Simulation summary

HSE06 hybrid DFT predicts that Ca3Sb2F (Pnma, #62) has a calculated band gap of 0.00 eV.
r2SCAN meta-GGA gives Al2Pt2Ce (P4/nmm, #129) a calculated band gap of 0.00 eV.
HSE06 hybrid DFT gives alpha-dicerium trisulfide a calculated band gap of 1.37 eV. Experimentally, Ce2S3 (phase not stated) has a band gap of 2.0 eV.
r2SCAN meta-GGA gives ScPdGa (Pnma) a calculated band gap of 0.00 eV.
HSE06 hybrid DFT predicts that V4AgTe8 (R-3m, #166) has a calculated band gap of 0.00 eV.
HSE06 hybrid DFT predicts that C13H9ClN2O2 (P21, #4) has a calculated band gap of 2.84 eV.
HSE06 hybrid DFT gives La3SiBr3 (I4132) a calculated band gap of 0.00 eV.
r2SCAN+rVV10 predicts that C15H12FN3O2 (P-1, #2) has a calculated band gap of 2.88 eV.
HSE06 hybrid DFT predicts that MoTi3N4 (Pm-3m, #221) has a calculated band gap of 0.00 eV.
HSE06 hybrid DFT gives ordered Rb0.5K0.5PbBi (Imm2, #44) a calculated band gap of 0.00 eV.
HSE06 hybrid DFT gives ScGeTe3 (P21/m, #11) a calculated band gap of 0.00 eV.
HSE06 hybrid DFT predicts that BaGa2O4 (barium gallate) (Cmc21, #36) has a calculated band gap of 4.93 eV.
HSE06 hybrid DFT gives CrMnCoO4 (P4122, #91) a calculated band gap of 3.16 eV.
r2SCAN meta-GGA gives Zn4CuLa2Si3 (P-4m2, #115) a calculated band gap of 0.00 eV.
HSE06 hybrid DFT gives potassium rhodizonate (KC3O3) a calculated band gap of 1.79 eV.
r2SCAN meta-GGA predicts that AuCa5Si2 (I4/mcm, #140) has a calculated band gap of 0.00 eV.